Simulation summary

| Crystal | Space group | System | Method | Remark | Highest-frequency Γ mode without LO–TO splitting [cm⁻¹] |
|---|---|---|---|---|---|
| RuSi2 | Fm-3m | lattice fixed to that of CoSi2 | GGA-PBE | without LO-TO splitting | 386 |